Computed values

With HSE06+D3, we obtain for alpha-oxygen (O) (under uniaxial strain of +2% in the [010] direction) a density of 1.396 g/cm^3, a smallest first-neighbour distance of oxygen of 1.209 Å, a largest O–ligand distance in the first coordination shell of 1.209 Å and a strain averaged over the two transverse directions of -0.612 %. As measured, unstrained O2 (α, C2/m) has a density of 1538 kg/m³. Calculations on ZnSiN₂ (zinc silicon nitride) [R3m] with GGA-PBEsol yield a density of 4.821 g/cm^3, a mean nearest-neighbour distance of 1.779 Å, a lattice parameter along the a axis of 3.059 Å, a unit cell dimension c of 15.49 Å and an average distance from the Si site to its 4 nearest neighbors of 1.821 Å.